formula & space group & theory & remark & bulk modulus B [GPa] \\
\hline
NiAgZn5 & P4/mmm & GGA-PBEsol & - & 108 \\
PoCl & #12 & LDA & doubtful: it relaxed to a cell whose proportions differ from the given one's by over 8% & 25 \\
Sc$_{3}$NiAl$_{4}$ & #229 & GGA-PBEsol & - & 90 \\
Cu2ZnSiSe2Te2 & Fmm2 & PET-OMAD-S (machine-learned potential) & - & 62 \\